Calculated properties

r2SCAN+rVV10 gives a self-localized hole in Cl2Hg3Se2 (I213) a stabilisation energy of the self-trapped state of 0.24 eV, a level energy relative to the VBM (E − E_VBM) of 0.97 eV and a lattice deformation energy of 0.73 eV. DFT-r2SCAN gives a self-localized hole in Al2Ca3P4 (C2/c) (remark: no self-trapped carrier was found) a stabilisation energy of the self-trapped state of 0.00 eV. DFT-r2SCAN predicts that an electron trapped by its own lattice distortion in O12TeY6 (R-3) has a stabilisation energy of the self-trapped state of 1.07 eV, a trap level below the conduction band edge of 2.52 eV and a lattice deformation energy of 1.45 eV. DFT-r2SCAN gives a self-localized hole in orthorhombic perovskite InO3Pr a stabilisation energy of the self-trapped state of 0.27 eV, a level energy relative to the VBM (E − E_VBM) of 1.46 eV and a lattice deformation energy of 1.19 eV.